Calculated properties

r2SCAN+rVV10 gives amorphous Si68N24O8 at 2.502 g/cm³ (remark: a learned potential made the glass; this method failed its lab check; its conductivities tend to be low) a thermal conductivity (Allen-Feldman, 300 K) of 0.804 W/m-K and a thermal diffusivity (300 K) of 0.443 mm²/s. r2SCAN+rVV10 predicts that non-crystalline Al0.83Lu0.12Si0.05O1.525 (remark: a learned potential made the glass; this method failed its lab check; its conductivities tend to be low) has a thermal conductivity (Allen-Feldman, 300 K) of 1.17 W/m-K and a thermal diffusivity (300 K) of 0.492 mm²/s. r2SCAN+rVV10 gives non-crystalline Hf0.58La0.34Sr0.08O1.75 (remark: a learned potential made the glass; this method failed its lab check; its conductivities tend to be low) a thermal conductivity (Allen-Feldman, 300 K) of 0.740 W/m-K and a thermal diffusivity (300 K) of 0.322 mm²/s. r2SCAN+rVV10 predicts that non-crystalline In5Se95 (remark: a learned potential made the glass; this method failed its lab check; its conductivities tend to be low) has a thermal conductivity (Allen-Feldman, 300 K) of 0.132 W/m-K and a thermal diffusivity (300 K) of 0.102 mm²/s. r2SCAN+rVV10 gives non-crystalline In0.65Ge0.22Zn0.13O1.545 (remark: a learned potential made the glass; this method failed its lab check; its conductivities tend to be low) a thermal conductivity (Allen-Feldman, 300 K) of 0.729 W/m-K and a thermal diffusivity (300 K) of 0.296 mm²/s. r2SCAN+rVV10 gives amorphous Sn44Zn30Si14In12 oxide (remark: a learned potential made the glass; this method failed its lab check; its conductivities tend to be low) a thermal conductivity (Allen-Feldman, 300 K) of 0.735 W/m-K and a thermal diffusivity (300 K) of 0.301 mm²/s. r2SCAN+rVV10 predicts that non-crystalline Hf0.51Ti0.49O2 (remark: a learned potential made the glass; this method failed its lab check; its conductivities tend to be low) has a thermal conductivity (Allen-Feldman, 300 K) of 0.910 W/m-K and a thermal diffusivity (300 K) of 0.348 mm²/s. r2SCAN+rVV10 gives non-crystalline Si0.37Ta0.34Hf0.29O2.17 (remark: a learned potential made the glass; this method failed its lab check; its conductivities tend to be low) a thermal conductivity (Allen-Feldman, 300 K) of 0.574 W/m-K and a thermal diffusivity (300 K) of 0.285 mm²/s. r2SCAN+rVV10 predicts that non-crystalline Zn0.29Sn0.28Zr0.22Al0.21O1.605 (remark: a learned potential made the glass; this method failed its lab check; its conductivities tend to be low) has a thermal conductivity (Allen-Feldman, 300 K) of 0.868 W/m-K and a thermal diffusivity (300 K) of 0.345 mm²/s. r2SCAN+rVV10 gives non-crystalline As50Sb17Te33 (remark: a learned potential made the glass; this method failed its lab check; its conductivities tend to be low) a thermal conductivity (Allen-Feldman, 300 K) of 0.149 W/m-K and a thermal diffusivity (300 K) of 0.112 mm²/s. r2SCAN+rVV10 predicts that non-crystalline Se0.7Ge0.3 (remark: a learned potential made the glass; this method failed its lab check; its conductivities tend to be low) has a thermal conductivity (Allen-Feldman, 300 K) of 0.147 W/m-K and a thermal diffusivity (300 K) of 0.119 mm²/s. r2SCAN+rVV10 predicts that non-crystalline Si0.92Zr0.08O2 (remark: a learned potential made the glass; this method failed its lab check; its conductivities tend to be low) has a thermal conductivity (Allen-Feldman, 300 K) of 0.884 W/m-K and a thermal diffusivity (300 K) of 0.527 mm²/s. r2SCAN+rVV10 gives non-crystalline As11Se30Te59 (remark: a learned potential made the glass; this method failed its lab check; its conductivities tend to be low) a thermal conductivity (Allen-Feldman, 300 K) of 0.130 W/m-K and a thermal diffusivity (300 K) of 0.110 mm²/s. r2SCAN+rVV10 predicts that non-crystalline As33Ga12Se55 (remark: a learned potential made the glass; this method failed its lab check; its conductivities tend to be low) has a thermal conductivity (Allen-Feldman, 300 K) of 0.163 W/m-K and a thermal diffusivity (300 K) of 0.117 mm²/s. r2SCAN+rVV10 predicts that non-crystalline As17Te83 (remark: a learned potential made the glass; this method failed its lab check; its conductivities tend to be low) has a thermal conductivity (Allen-Feldman, 300 K) of 0.132 W/m-K and a thermal diffusivity (300 K) of 0.115 mm²/s. r2SCAN+rVV10 predicts that non-crystalline Si0.63B0.25Zn0.12O1.755 (remark: a learned potential made the glass; the cells have voids; this method failed its lab check; its conductivities tend to be low) has a thermal conductivity (Allen-Feldman, 300 K) of 0.750 W/m-K and a thermal diffusivity (300 K) of 0.437 mm²/s. r2SCAN+rVV10 predicts that non-crystalline (SnO2)0.98(Sb2O5)0.02 (remark: a learned potential made the glass; this method failed its lab check; its conductivities tend to be low) has a thermal conductivity (Allen-Feldman, 300 K) of 0.824 W/m-K and a thermal diffusivity (300 K) of 0.334 mm²/s. r2SCAN+rVV10 predicts that amorphous In40Zn40Ga10Sn10 oxide (remark: a learned potential made the glass; this method failed its lab check; its conductivities tend to be low) has a thermal conductivity (Allen-Feldman, 300 K) of 0.793 W/m-K and a thermal diffusivity (300 K) of 0.304 mm²/s. r2SCAN+rVV10 gives non-crystalline In0.38Al0.29Sn0.17Ga0.16O1.585 (remark: a learned potential made the glass; this method failed its lab check; its conductivities tend to be low) a thermal conductivity (Allen-Feldman, 300 K) of 0.817 W/m-K and a thermal diffusivity (300 K) of 0.326 mm²/s. r2SCAN+rVV10 predicts that non-crystalline Al0.47Hf0.39Si0.14O1.765 (remark: a learned potential made the glass; this method failed its lab check; its conductivities tend to be low) has a thermal conductivity (Allen-Feldman, 300 K) of 0.891 W/m-K and a thermal diffusivity (300 K) of 0.364 mm²/s. r2SCAN+rVV10 gives non-crystalline S5Sb38Se57 (remark: a learned potential made the glass; this method failed its lab check; its conductivities tend to be low) a thermal conductivity (Allen-Feldman, 300 K) of 0.180 W/m-K and a thermal diffusivity (300 K) of 0.135 mm²/s. r2SCAN+rVV10 predicts that non-crystalline Mg0.29Zn0.29Ga0.23Hf0.19O1.305 (remark: a learned potential made the glass; this method failed its lab check; its conductivities tend to be low) has a thermal conductivity (Allen-Feldman, 300 K) of 0.807 W/m-K and a thermal diffusivity (300 K) of 0.309 mm²/s. r2SCAN+rVV10 predicts that non-crystalline C0.35B0.3N0.24Si0.11 (2.765 g/cm3) (remark: a learned potential made the glass; this method failed its lab check; its conductivities tend to be low) has a thermal conductivity (Allen-Feldman, 300 K) of 1.60 W/m-K and a thermal diffusivity (300 K) of 0.726 mm²/s. r2SCAN+rVV10 gives amorphous Hf52Zr39La9 oxide (remark: a learned potential made the glass; this method failed its lab check; its conductivities tend to be low) a thermal conductivity (Allen-Feldman, 300 K) of 0.854 W/m-K and a thermal diffusivity (300 K) of 0.343 mm²/s.